Simulation summary

With HSE06, we obtain for monoclinic LiCuGa2SeS3 in Cm a mean distance from Se to its 4 nearest neighbours of 2.439 Å and a mean distance from S to its 4 nearest neighbours of 2.328 Å.
With r2SCAN, we obtain for orthorhombic BeZnTeSe in Pmc21 a mean distance from Se to its 4 nearest neighbours of 2.386 Å.
With r2SCAN, we obtain for orthorhombic Cu2HgSnTe2Se2 in Fmm2 a mean distance from Se to its 4 nearest neighbours of 2.561 Å.
With r2SCAN, we obtain for orthorhombic Cu2ZnSnSe2S2 in Fmm2 (1 + 1 superlattice) a mean distance from Se to its 4 nearest neighbours of 2.467 Å.
With r2SCAN, we obtain for monoclinic ordered Cd0.5Hg0.5Se0.75Te0.25 in Pm a mean distance from Se to its 4 nearest neighbours of 2.681 Å.
Calculations on AgInSeTe in Cc with HSE06 yield a mean distance from Se to its 4 nearest neighbours of 2.653 Å.
Calculations on monoclinic Mg2Sb2Se3SI2 in Cm with r2SCAN yield a mean distance from Se to its 4 nearest neighbours of 2.827 Å and a mean distance from S to its 4 nearest neighbours of 2.623 Å.
Calculations on monoclinic Cd4Se3O in Cm with r2SCAN yield a mean distance from Se to its 4 nearest neighbours of 2.646 Å and a mean distance from O to its 4 nearest neighbours of 2.291 Å.
Calculations on monoclinic ordered CdSe0.5S0.25Te0.25 in Pm with HSE06 yield a mean distance from Se to its 4 nearest neighbours of 2.669 Å and a mean distance from S to its 4 nearest neighbours of 2.593 Å.
Calculations on monoclinic ordered Mg0.25Cd0.25Zn0.5Se0.75S0.25 in Cm with HSE06 yield a mean distance from Se to its 4 nearest neighbours of 2.541 Å and a mean distance from S to its 4 nearest neighbours of 2.440 Å.
Calculations on monoclinic ordered Y2Se1.5S0.5Te in C2 with HSE06 yield a mean distance from Se to its 4 nearest neighbours of 2.839 Å and a mean distance from S to its 4 nearest neighbours of 2.749 Å.
Calculations on monoclinic ordered Mg0.2Zn0.8Se0.2S0.4Te0.4 in Cm with HSE06 yield a mean distance from Se to its 4 nearest neighbours of 2.492 Å and a mean distance from S to its 4 nearest neighbours of 2.417 Å.